- reaction C2H5* + O* → C2H4* + OH* on the Mo(321) surface: harmonic transition-state theory on rev-vdW-DF2 (remark: this method missed its lab check on barriers) log10 of the forward rate constant in site⁻¹ s⁻¹ at 200 °C and unit coverages -0.5, log10 of the forward rate constant in site⁻¹ s⁻¹ at 300 °C and unit coverages 1.8, log10 of the forward rate constant in site⁻¹ s⁻¹ at 400 °C and unit coverages 3.4, log10 of the reverse rate coefficient in s⁻¹ per surface site at 300 °C, for unit coverages of the reacting species 5.0
- AlH(CH3)Br(a) → Al(CH3)Br(a) + H(a) on the Al-terminated (110) face of Al3Ta: harmonic transition-state theory on RPBE//rev-vdW-DF2 decadic logarithm of the forward rate coefficient in s⁻¹ at 200 °C 7.3, decadic logarithm of the forward rate coefficient in s⁻¹ at 300 °C 8.4, decadic logarithm of the forward rate coefficient in s⁻¹ at 400 °C 9.3, common logarithm of the reaction probability per molecule striking the surface from the gas at 300 °C 0.0